formula, case, method, remark, result
rutile TiO₂, "rhodium dopant on a titanium site, charge +2, spin 3/2, about C2 symmetry, nucleus: Ti with 6 O at 1.80 to 2.19 Å, 3.07 Å from the atom with the most spin, mean of 2 alike", HSE06, the ground state is unsure, net spin on the atom (in its Voronoi cell) -0.007 electrons; net s spin on the atom (in its PAW sphere) 0.001 electrons; net p spin on the atom (in its PAW sphere) 0.003 electrons; net d spin on the atom (in its PAW sphere) -0.011 electrons
O vacancy near the interface of HfO₂/SiO₂ on the (110) surface of Si, "Si(110)/a-SiO₂ interface 1, upper Si face, 1.2 Å inside the SiO₂, site with 2 nearest-neighbor Si", HSE06, one site in one model; this method missed its lab check, isotropic Si-29 hyperfine coupling of the atom with the most spin (charge state -1) -536.1 MHz
Ge(100)(2×1) with two H atoms per dimer (one on each Ge), "etch step (*Ge)2(*GeH)Ge(CH3) + HCl(g) → (*Ge)2GeCl(CH3) + *GeH2 (HCl breaking the Ge-Ge dimer bond), computational cell spanning 1.28 nm² in the surface plane", RPBE//r²SCAN+rVV10, not checked against measurements, adsorption energy before reaction (negative if bound) 0.06 eV; reaction energy (from the separated reactants to the product) 0.28 eV
reaction OH* → H* + O* on Al/Rh-terminated RhAl(110) precovered with 5.9 Al(CH3) per nm², 1.01 nm² of surface per periodic cell, RPBE//rev-vdW-DF2, "an adsorbed state may be short-lived; the layer rearranges into a higher form than its reference, and a lower one may exist; only an estimate, as no saddle converged", reverse activation barrier from the separately adsorbed products 0.54 eV
elementary step RhCl(PF₃)₂* + Al* → Rh(PF₃)₂* + AlCl* on Rh(100), -, harmonic transition-state theory on r²SCAN+rVV10//rev-vdW-DF2, "the same calculation in rev-vdW-DF2 missed its lab check on barriers; a ligand is bound by another atom than usual; the barrier may be far too high, as the path may not begin at the reactant's lowest pose", "log10 of the backward rate constant in s⁻¹ (300 °C, per site at unit coverages) 1.9"
the gas-phase dissociative electron attachment e⁻ + TaCl4(hfac) → TaCl3(hfac)⁻ + Cl, hfac: hexafluoroacetylacetonato, PBE0-D3(BJ)//ωB97X-D3(BJ), not checked against measurements, thermochemical threshold energy at 0 K 0.33 eV
amorphous In-Ga-Zn-O (In:Ga:Zn = 2:3:1), "O atom (bonded to 3 Ga; 2.76 Å from the defect) at an O vacancy holding two H (charge +2; as one H on metal and a hydroxyl; the missing O was bonded to 1 In, 2 Ga and 1 Zn; nearest metals Ga at 1.8 Å, Ga at 2.3 Å, In at 2.4 Å, Zn at 2.8 Å and Ga at 3.4 Å)", HSE06 on r²SCAN geometries, such values missed their lab check; a learned potential made the glass, quadrupole coupling C_Q of ¹⁷O 5.08 MHz
HF₂⁻-mediated Si–O bond scission in the SiO₂ model cluster Si(OSiH₃)F₂-OSiH₃ in water, "with 4 extra explicit water molecules and 1 M etchant, via an associative route other than the lowest route identified", LC-ωPBE-D3(BJ)/SMD//B3LYP-D4, this method missed its lab check, Gibbs energy barrier at 25 °C (largest rise from the reactants or any minimum reached first) 37.2 kJ/mol